1. an isolated pair of neutral Zr and Cs atoms, lowest electronic state found, head-on collision, by centre-of-mass energy: scalar-relativistic CCSD(T) (remark: not checked against measurements; less sure, as one determinant describes the pair poorly) distance of closest approach (at 1 eV) 2.453 Å, distance of closest approach (at 3 eV) 2.210 Å
2. clean α-Al2O3(0001) surface, Ru atom (bonded to 10 C, and to Al of the surface) of intact adsorbed Ru(EtCp)2, adsorbate coverage of 0.73 per nm²: HSE06 ΔSCF on r²SCAN+rVV10 geometries (remark: not checked against measurements; less sure for a transition metal in a compound) core-level Ru 3d5/2 binding-energy shift (relative to Ru bonded to 10 C in gaseous Ru(EtCp)2) 0.66 eV